Crystal, System, Method, Shortest adsorbate-surface O(ads)···B(surf) contact (non-bonded) [angstrom], Largest-magnitude change in C-O bond length on adsorption (signed) [angstrom], Largest-magnitude change in C-H bond length on adsorption (signed) [angstrom], Largest-magnitude change in O-H bond length on adsorption (signed) [angstrom]
acetic acid adsorbed on a free monolayer of h-BN, "coverage 0.74 per nm², intact", r2SCAN+rVV10, 3.10, 0.003, 0.001, 0.001